Calculated properties

GGA-PBEsol gives C on N's site in a stack of amorphous HfO2 and amorphous SiO2 between TiN(001) electrodes with 1.7 more O per nm² (in the electrode's outer plane at interface 1 (with the amorphous HfO2), at a site bonded to 5 Ti, 8.6×10¹³ per cm²) (remark: one site in one model) a q<sub>B</sub>(C), the net Bader charge of -1.62 e.